Cu-site Au (Au_Cu) (next to 8 Al and 4 Pt) in Pt3Cu2Al3 (P4mm, #99) (sublattice concentration 1/8) was studied in DFT-HSE06, where its substitution energy equals -0.4 eV.
Within HISS, CrAl4 (110) (I4/m, #87) (t_film = 9.1 Å) is found to have a calculated band gap of 0.0 eV.
Within DFT-HSE06, a neutral Cu vacancy in AgCu6 (R-3) (28-atom cell, Cu-rich) (remark: doubtful: it includes the strain energy of another functional's geometry) is found to have a defect formation energy of 0.9 eV.
A neutral P vacancy (next to 2 B) in AlB2P2As (Cmc21) (72-atom cell) was studied in DD-r²SCANH (remark: doubtful), where its calculated widest gap near the Fermi level equals 0.844 eV and its calculated gap between filled and empty levels equals 0.844 eV.
Within DFT-r2SCAN, Ba6Au3SbAs2 (Immm, #71) is found to have a calculated band gap of 0.8 eV.
Within DFT-r2SCAN, K2TeBr4 (I4/mmm, #139) is found to have a volume of 36 Å³ per atom.
Within SevenNet-l3i5 (machine-learned potential), a neutral vacant O site (Va_O) (1-fold site) in SiBi3O7 (P63, #173) (vs. pure elements, 44 atoms/cell) is found to have a defect formation energy of 1.5 eV.
Within TM, the (101) surface of BaIr2Sn2 (I4/mmm) (8.3 Å film) is found to have a calculated band gap of 0.0 eV.
A nanosheet of ordered W0.4Mo0.6Se2 was studied in DFT (LDA), where its ionization potential equals 5.8 eV.
The neutral B interstitial (B_i) in WPt6Ni (P4/mmm, #123) (32-atom host supercell) was studied in DFT-HSE06, where its density of states within about 0.4 eV of the Fermi level equals 0.369 states/eV per atom, its spin polarisation near the Fermi level equals -10.65 %, its net spin moment of the cell equals 4.141 μB and its largest spin moment on one atom equals 0.992 μB.
Within DFT-PBEsol, vanadium-site Cd (Cd_V) in scheelite lutetium vanadate (sublattice concentration 1/4) is found to have a net spin moment of the cell of 3 μB and a largest spin moment on one atom of 0.527 μB.
Within MS-PBEl, the (110) surface of Ca2Pd3 (Cmce) (7.0 Å film) is found to have a calculated band gap of 0.0 eV.
Within DFT-PBEsol, Cd2Hg4Zn6Te3Se9 (Fmm2, #42) is found to have a volume of 27 Å³ per atom.
Within DFT-r2SCAN, the (100) surface of Mg4Rh3Cu (I4/mmm) (6.6 Å film) is found to have a work function of 4.3 eV.
Within DFT-r2SCAN, the neutral O interstitial (O_i) in Al8NP7 (P-4m2, #115) (64-atom host supercell) is found to have a largest shift of a host atom of 0.534 Å.
CoPd2Ni5 (001) (Immm, #71) (t_film = 22.5 Å) was studied in r²SCAN+rVV10, where its density of states within about 0.2 eV of the Fermi level equals 1.011 states/eV per atom, its spin polarisation near the Fermi level equals -72.42 % and its largest spin moment on one atom equals 2.054 μB.